[MACE-MPA-0 (machine-learned potential)] Au6La5Ca in Immm, No. 71, (001) facet, film thickness 15.7 Å: surface formation energy = 0.65 J m-2
[r2SCAN] Ti2ZnN in Cmcm, (001) surface, 8.3 Å film: D(E) averaged from about 0.2 eV below to about 0.2 eV above EF = 0.645 states/eV per atom
[PET-OMat-S (machine-learned potential)] ZnCo6Ti5 in Immm, No. 71, (001) facet, film thickness 18.6 Å: surface formation energy = 2.00 J m-2
[r2SCAN+SOC] ordered Hf0.8Zr0.2C in I4/m, No. 87, (110) facet, film thickness 15.5 Å (remark: doubtful: it includes the strain energy of another functional's geometry): surface formation energy = 2.83 J m-2